{"compound": "UIn3I2Cl6", "space_group": "C2/m, monoclinic", "method": "r2SCAN+U shifted to the HSE06 gap", "RI (long-wavelength limit)": 2.36, "electronic dielectric constant": 5.59, "refractive index at 589 nm": 2.59, "Δn(λ → ∞)": 0.481, "refractive-index anisotropy at 589 nm": 1.099, "direct absorption onset at α = 1 μm⁻¹ [eV]": 0.63}
{"compound": "AlInF6", "space_group": "R-3, rhombohedral", "method": "r2SCAN shifted to the HSE06 gap", "RI (long-wavelength limit)": 1.43, "electronic dielectric constant": 2.03, "refractive index at 589 nm": 1.43, "Δn(λ → ∞)": 0.000, "refractive-index anisotropy at 589 nm": 0.000, "Abbe number": 100}
{"compound": "CdMgTe2", "space_group": "Pmc21, orthorhombic", "method": "r2SCAN+rVV10 shifted to the HSE06 gap", "RI (long-wavelength limit)": 2.45, "electronic dielectric constant": 6.00, "refractive index at 589 nm": 2.67, "Δn(λ → ∞)": 0.013, "refractive-index anisotropy at 589 nm": 0.014, "direct absorption onset at α = 1 μm⁻¹ [eV]": 2.46}
{"compound": "CrK5O4F2", "space_group": "Amm2, orthorhombic", "method": "r2SCAN+U shifted to the HSE06 gap", "RI (long-wavelength limit)": 1.59, "electronic dielectric constant": 2.52, "refractive index at 589 nm": 1.61, "Δn(λ → ∞)": 0.011, "refractive-index anisotropy at 589 nm": 0.017, "direct absorption onset at α = 1 μm⁻¹ [eV]": 3.95}
{"compound": "C16H20CuMo6N6O22", "space_group": "P-1", "method": "r2SCAN+rVV10 shifted to the HSE06 gap", "RI (long-wavelength limit)": 1.89, "electronic dielectric constant": 3.58, "refractive index at 589 nm": 1.93, "Δn(λ → ∞)": 0.220, "refractive-index anisotropy at 589 nm": 0.236, "Abbe number": 35}
{"compound": "YTbH2I4", "space_group": "P-6m2, hexagonal", "method": "r2SCAN+rVV10 shifted to the HSE06 gap", "RI (long-wavelength limit)": 2.31, "electronic dielectric constant": 5.32, "refractive index at 589 nm": 2.41, "Δn(λ → ∞)": 0.022, "refractive-index anisotropy at 589 nm": 0.036, "Abbe number": 17}
{"compound": "C13H8ClF2NO", "space_group": "P-1, triclinic", "method": "r2SCAN+rVV10 shifted to the HSE06 gap", "RI (long-wavelength limit)": 1.81, "electronic dielectric constant": 3.29, "refractive index at 589 nm": 1.87, "Δn(λ → ∞)": 0.433, "refractive-index anisotropy at 589 nm": 0.498, "Abbe number": 19}
{"compound": "Ca2ZnSnF8", "space_group": "P2/m", "method": "r2SCAN shifted to the HSE06 gap", "RI (long-wavelength limit)": 1.64, "electronic dielectric constant": 2.69, "refractive index at 589 nm": 1.67, "Δn(λ → ∞)": 0.023, "refractive-index anisotropy at 589 nm": 0.024, "Abbe number": 36}
{"compound": "C14H11FN2OS", "space_group": "P-1, triclinic", "method": "r2SCAN+rVV10 shifted to the HSE06 gap", "RI (long-wavelength limit)": 1.81, "electronic dielectric constant": 3.29, "refractive index at 589 nm": 1.88, "Δn(λ → ∞)": 0.375, "refractive-index anisotropy at 589 nm": 0.437, "Abbe number": 16}
{"compound": "BiScB2O6", "space_group": "R-3, rhombohedral", "method": "r2SCAN shifted to the HSE06 gap with spin–orbit coupling", "RI (long-wavelength limit)": 2.02, "electronic dielectric constant": 4.08, "refractive index at 589 nm": 2.08, "Δn(λ → ∞)": 0.074, "refractive-index anisotropy at 589 nm": 0.080, "Abbe number": 25}
{"compound": "Tl3YCl6", "space_group": "C2", "method": "r2SCAN+rVV10 shifted to the HSE06 gap", "RI (long-wavelength limit)": 1.85, "electronic dielectric constant": 3.42, "refractive index at 589 nm": 1.90, "Δn(λ → ∞)": 0.054, "refractive-index anisotropy at 589 nm": 0.060, "Abbe number": 24}
{"compound": "MgInTiCl6", "space_group": "Cc", "method": "r2SCAN+U+rVV10 shifted to the HSE06 gap", "RI (long-wavelength limit)": 1.88, "electronic dielectric constant": 3.54, "refractive index at 589 nm": 1.97, "Δn(λ → ∞)": 0.040, "refractive-index anisotropy at 589 nm": 0.063, "direct absorption onset at α = 1 μm⁻¹ [eV]": 2.67}
{"compound": "LiSn(NH2)3", "space_group": "P21/c", "method": "r2SCAN+rVV10 shifted to the HSE06 gap", "RI (long-wavelength limit)": 1.84, "electronic dielectric constant": 3.38, "refractive index at 589 nm": 1.91, "Δn(λ → ∞)": 0.030, "refractive-index anisotropy at 589 nm": 0.044, "Abbe number": 15}
{"compound": "Ta2O5 (ditantalum pentoxide)", "space_group": "C2/m, monoclinic", "expt.": "Ta2O5 (phase not stated): refractive index 2.24 (single crystal, at 514.5 nm), electronic permittivity 4.84 (refractive index squared)", "method": "r2SCAN+rVV10 shifted to the HSE06 gap", "RI (long-wavelength limit)": 2.09, "electronic dielectric constant": 4.35, "refractive index at 589 nm": 2.15, "Δn(λ → ∞)": 0.257, "refractive-index anisotropy at 589 nm": 0.298, "Abbe number": 25}
{"compound": "C20H16N2O2", "space_group": "P-1, triclinic", "method": "r2SCAN+rVV10 shifted to the HSE06 gap", "RI (long-wavelength limit)": 1.93, "electronic dielectric constant": 3.73, "refractive index at 589 nm": 2.07, "Δn(λ → ∞)": 0.700, "refractive-index anisotropy at 589 nm": 0.970, "direct absorption onset at α = 1 μm⁻¹ [eV]": 3.20}
{"compound": "CsPd2Cl5", "space_group": "Pnma", "method": "r2SCAN+rVV10 shifted to the HSE06 gap", "RI (long-wavelength limit)": 2.02, "electronic dielectric constant": 4.06, "refractive index at 589 nm": 2.12, "Δn(λ → ∞)": 0.117, "refractive-index anisotropy at 589 nm": 0.137, "Abbe number": 11}
{"compound": "K2Ge2Se5", "space_group": "P21/m, monoclinic", "method": "r2SCAN+rVV10 shifted to the HSE06 gap", "RI (long-wavelength limit)": 2.21, "electronic dielectric constant": 4.90, "refractive index at 589 nm": 2.36, "Δn(λ → ∞)": 0.038, "refractive-index anisotropy at 589 nm": 0.053, "Abbe number": 10}
{"compound": "NaMgCrCl6", "space_group": "P-31c", "method": "r2SCAN+U shifted to the HSE06 gap", "RI (long-wavelength limit)": 1.77, "electronic dielectric constant": 3.13, "refractive index at 589 nm": 1.81, "Δn(λ → ∞)": 0.025, "refractive-index anisotropy at 589 nm": 0.029, "Abbe number": 28}
{"compound": "ReLi5N4", "space_group": "Pmmn, orthorhombic", "method": "r2SCAN shifted to the HSE06 gap", "RI (long-wavelength limit)": 2.20, "electronic dielectric constant": 4.82, "refractive index at 589 nm": 2.28, "Δn(λ → ∞)": 0.107, "refractive-index anisotropy at 589 nm": 0.123, "Abbe number": 18}
{"compound": "SrCs2H2Cl2", "space_group": "I4/mmm, tetragonal", "method": "r2SCAN+rVV10 shifted to the HSE06 gap", "RI (long-wavelength limit)": 1.65, "electronic dielectric constant": 2.74, "refractive index at 589 nm": 1.68, "Δn(λ → ∞)": 0.012, "refractive-index anisotropy at 589 nm": 0.013, "Abbe number": 33}
{"compound": "BiCs3O3", "space_group": "P213, cubic", "method": "r2SCAN+rVV10 shifted to the HSE06 gap", "RI (long-wavelength limit)": 1.88, "electronic dielectric constant": 3.55, "refractive index at 589 nm": 1.94, "Abbe number": 21, "direct absorption onset at α = 1 μm⁻¹ [eV]": 4.33, "calculated absorption onset relative to the band gap [eV]": 0.04}
{"compound": "C11H14N2O4", "space_group": "P21", "method": "r2SCAN+rVV10 shifted to the HSE06 gap", "RI (long-wavelength limit)": 1.81, "electronic dielectric constant": 3.28, "refractive index at 589 nm": 1.91, "Δn(λ → ∞)": 0.432, "refractive-index anisotropy at 589 nm": 0.536, "Abbe number": 6.9}
{"compound": "CdF2·H2O", "space_group": "Cmc21, orthorhombic", "method": "r2SCAN+rVV10 shifted to the HSE06 gap", "RI (long-wavelength limit)": 1.61, "electronic dielectric constant": 2.60, "refractive index at 589 nm": 1.62, "Δn(λ → ∞)": 0.027, "refractive-index anisotropy at 589 nm": 0.030, "Abbe number": 67}
{"compound": "NH4HS2O7", "space_group": "P21/c", "method": "r2SCAN+rVV10 shifted to the HSE06 gap", "RI (long-wavelength limit)": 1.55, "electronic dielectric constant": 2.40, "refractive index at 589 nm": 1.56, "Δn(λ → ∞)": 0.029, "refractive-index anisotropy at 589 nm": 0.030, "Abbe number": 81}
{"compound": "PuCa3N4", "space_group": "P2/c, monoclinic", "method": "r2SCAN shifted to the HSE06 gap", "RI (long-wavelength limit)": 2.71, "electronic dielectric constant": 7.33, "refractive index at 589 nm": 2.84, "Δn(λ → ∞)": 0.317, "refractive-index anisotropy at 589 nm": 1.289, "direct absorption onset at α = 1 μm⁻¹ [eV]": 1.79}
{"compound": "CoCaKCl5", "space_group": "C2/c, monoclinic", "method": "r2SCAN+U+rVV10 shifted to the HSE06 gap", "RI (long-wavelength limit)": 1.64, "electronic dielectric constant": 2.68, "refractive index at 589 nm": 1.66, "Δn(λ → ∞)": 0.019, "refractive-index anisotropy at 589 nm": 0.020, "Abbe number": 42}
{"compound": "AlH4", "space_group": "P-31m, trigonal", "method": "r2SCAN+rVV10 shifted to the HSE06 gap", "RI (long-wavelength limit)": 1.61, "electronic dielectric constant": 2.59, "refractive index at 589 nm": 1.64, "Δn(λ → ∞)": 0.127, "refractive-index anisotropy at 589 nm": 0.144, "Abbe number": 29}
{"compound": "ZnEuAsF", "space_group": "P4/nmm, tetragonal", "method": "r2SCAN shifted to the HSE06 gap", "RI (long-wavelength limit)": 2.95, "electronic dielectric constant": 8.68, "refractive index at 589 nm": 3.01, "Δn(λ → ∞)": 0.293, "refractive-index anisotropy at 589 nm": 0.141, "direct absorption onset at α = 1 μm⁻¹ [eV]": 1.42}
{"compound": "Ca2MnTa2O8", "space_group": "C2/c", "method": "r2SCAN+U shifted to the HSE06 gap", "RI (long-wavelength limit)": 2.00, "electronic dielectric constant": 3.99, "refractive index at 589 nm": 2.04, "Δn(λ → ∞)": 0.053, "refractive-index anisotropy at 589 nm": 0.057, "Abbe number": 34}
{"compound": "TiKI3", "space_group": "P1, triclinic", "method": "r2SCAN+U+rVV10 shifted to the HSE06 gap", "RI (long-wavelength limit)": 1.96, "electronic dielectric constant": 3.86, "refractive index at 589 nm": 2.03, "Δn(λ → ∞)": 0.045, "refractive-index anisotropy at 589 nm": 0.056, "direct absorption onset at α = 1 μm⁻¹ [eV]": 3.51}
{"compound": "IrNaFr2F6", "space_group": "Fm-3m, cubic", "method": "r2SCAN shifted to the HSE06 gap with spin–orbit coupling", "RI (long-wavelength limit)": 1.62, "electronic dielectric constant": 2.64, "refractive index at 589 nm": 1.64, "Abbe number": 73, "direct absorption onset at α = 1 μm⁻¹ [eV]": 7.75, "calculated absorption onset relative to the band gap [eV]": 3.64}
{"compound": "AcLiOTe", "space_group": "P4/nmm, tetragonal", "method": "r2SCAN shifted to the HSE06 gap with spin–orbit coupling", "RI (long-wavelength limit)": 2.33, "electronic dielectric constant": 5.41, "refractive index at 589 nm": 2.45, "Δn(λ → ∞)": 0.053, "refractive-index anisotropy at 589 nm": 0.070, "Abbe number": 14}